PBEsol run on NaLiPdF6 (P312) (remark: doubtful) finished: hole mass (harmonic mean over directions) = 6.068 m_e
r2SCAN run on Re-Al-Sn compound ReAlSn (#107) (remark: without LO-TO splitting) finished: highest zone-center phonon = 363 cm-1
HISS run on Nb2BP (#194) finished: bulk modulus = 237 GPa
r2SCAN run on ZrTa2TiSi2 (Cm) finished: formation energy = -0.67 eV/atom